When TiNi2Cu [#59] is calculated with r2SCAN meta-GGA, the density is 8.05 g/cm3, the formation energy with respect to competing phases is 23 meV/atom, the cohesive energy (E_coh) is 4.80 eV/atom and the density of states at the Fermi energy is 0.51 per eV per atom. When chalcopyrite zinc tin phosphide is calculated with r2SCAN meta-GGA, the density is 4.52 g/cm3 and the cohesive energy (E_coh) is 3.15 eV/atom. In experiments on ZnSnP2 (I-42d), the density is 4.53 g/cm³ (chalcopyrite, from lattice constants).